Crystal, Space group, Case, Theory, Result
Ta2Pb, Cmcm, -, HSE, theoretical Eg 0.00 eV
Hf4CoSi, I422, -, r²SCAN, theoretical Eg 0.00 eV
Cu3 Hf1 Ti2, P-3m1, on the lattice of HfTi2Zn3, r²SCAN, net magnetic moment μ 0.49 Bohr magnetons per atom
O4 V1 Zr1, Pc, -, GGA-PBEsol, mean atomic volume 10.5 Å^3/atom